Calculated properties

At the CCSD(T)//ωB97X-D3(BJ) level, the gas-phase dissociation NI → N + I (remark: not checked against measurements) shows a dissociation energy at 0 K of 1.53 eV.
At the r2SCAN-D4//ωB97X-D3(BJ) level, the gas-phase dissociation InMe2(OtBu) → InMe2 + OtBu (remark: not checked against measurements) shows a dissociation energy at 0 K of 3.26 eV.